DFT results

## monoclinic Al3Rh (C2/c, No. 15)
DFT-PBEsol results
electrical resistivity at 300 K: 28.5 micro-ohm cm

## orthorhombic FeRuSrGe2 (F222, No. 22)
PBEsol+DMFT results
largest lasting magnetic moment of any d shell in the paramagnetic regime: 1.758 μB
largest unscreened (instantaneous) d-shell local moment: 2.293 μB
quasiparticle mass enhancement: 3.411

## tetragonal AlPt2MgCa (I-4m2, No. 119)
DFT-PBEsol results
remark: without LO-TO splitting
highest optical phonon frequency at Γ: 341 cm-1

## monoclinic Cs4H4Se3S (Cm, No. 8)
DFT-r2SCAN results
directional harmonic mean hole mass ⟨1/m_h*⟩⁻¹: 1.172 m_e
maximum phonon frequency at Γ (simulation cell): 2658 cm-1
mixing enthalpy with respect to P21/m CsHS and P21/m CsHSe: 1.541 meV per atom